When gaseous MoMe(CO) (name: carbonyl(methyl)molybdenum) is calculated with ωB97M-V without VV10//ωB97X-D3(BJ), the dipole moment is 1.83 D. When the isolated neutral N–Lu diatomic system (lowest-lying state found, taken as positive with the positive pole at Lu) is calculated with scalar-relativistic r²SCAN, the dipole moment (0.5 Å apart) is -1.55 D, the dipole moment (0.6 Å apart) is -0.86 D, the dipole moment (0.7 Å apart) is -0.13 D, the dipole moment (0.8 Å apart) is 0.15 D, the dipole moment (0.9 Å apart) is 1.28 D and the dipole moment (1 Å apart) is 1.40 D. We ran scalar-relativistic r²SCAN on the isolated neutral K–Tl diatomic system (lowest-lying state found, taken as positive with the positive pole at Tl) and found that its dipole moment (1.3 Å apart) is -5.75 D, its dipole moment (1.4 Å apart) is -6.28 D, its dipole moment (1.5 Å apart) is -6.61 D, its dipole moment (1.6 Å apart) is -6.79 D, its dipole moment (1.8 Å apart) is -6.90 D and its dipole moment (2 Å apart) is -6.92 D. We ran ωB97M-V without VV10//ωB97X-D3(BJ) on gaseous Si(NEt2) (name: (diethylamido)silicon) and found that its dipole moment is 2.35 D. We ran PBE0-D3(BJ) on gaseous Al(nBu)Cl2 and found that its dipole moment is 3.03 D, its HOMO energy is -8.09 eV, its computed HOMO-LUMO gap is 7.57 eV, its zero-point energy is 329.0 kJ/mol, its standard entropy at 298 K is 413 J/(mol K) and its harmonic wavenumber of the strongest infrared band is 570 cm-1. We ran ωB97M-V without VV10//ωB97X-D3(BJ) on gaseous MgH(NMe2) (name: (dimethylamido)hydridomagnesium) and found that its dipole moment is 0.23 D. We ran ωB97X-D3(BJ) on gaseous Hf(SiH2Cl)Cl3 and found that its dipole moment is 2.55 D. We ran ωB97M-V without VV10//ωB97X-D3(BJ) on gaseous FeF(CO)3 (name: tricarbonylfluoroiron) (remark: a ground state's spin is unsure) and found that its dipole moment is 3.89 D. When gaseous RuH(CH2CHCHCH2)(SiH3)(CO)2 is calculated with ωB97X-D3(BJ), the dipole moment is 2.35 D. When gaseous BH2I (name: iodoborane) is calculated with ωB97M-V without VV10//ωB97X-D3(BJ), the dipole moment is 0.48 D. We ran scalar-relativistic r²SCAN on the isolated neutral Li–Ti diatomic system (lowest-lying state found, taken as positive with the positive pole at Ti) and found that its dipole moment (0.7 Å apart) is 3.12 D, its dipole moment (0.8 Å apart) is 3.13 D, its dipole moment (0.9 Å apart) is 2.90 D, its dipole moment (1 Å apart) is 2.51 D, its dipole moment (1.1 Å apart) is 2.16 D and its dipole moment (1.2 Å apart) is 1.56 D. We ran ωB97M-V without VV10//ωB97X-D3(BJ) on gaseous Ta(NtBu)(NH2)2 (name: diamido(tert-butylimido)tantalum) and found that its dipole moment is 2.12 D. When an isolated pair of neutral He and La atoms (lowest electronic state found, positive if the La end is positive) is calculated with scalar-relativistic r²SCAN, the dipole moment (0.1 Å apart) is 1.50 D, the dipole moment (0.125 Å apart) is 1.46 D, the dipole moment (0.15 Å apart) is -0.27 D, the dipole moment (0.2 Å apart) is -0.12 D, the dipole moment (0.25 Å apart) is 0.03 D and the dipole moment (0.3 Å apart) is 0.16 D. We ran PBE0-D3(BJ) on gaseous GaH2(OEt) and found that its dipole moment is 1.10 D, its HOMO energy is -7.87 eV, its computed HOMO-LUMO gap is 6.62 eV, its zero-point energy is 219.6 kJ/mol, its standard entropy at 298 K is 337 J/(mol K) and its harmonic wavenumber of the strongest infrared band is 1145 cm-1. We ran ωB97X-D3(BJ) on gaseous MoO(NH2NH)Cl3 and found that its dipole moment is 7.60 D. When the isolated neutral He–Si diatomic system (lowest-lying state found, taken as positive with the positive pole at Si) is calculated with scalar-relativistic r²SCAN, the dipole moment (1.2 Å apart) is -1.82 D, the dipole moment (1.3 Å apart) is -1.71 D, the dipole moment (1.4 Å apart) is -1.57 D, the dipole moment (1.5 Å apart) is -1.42 D, the dipole moment (1.6 Å apart) is -1.26 D and the dipole moment (1.8 Å apart) is -0.94 D.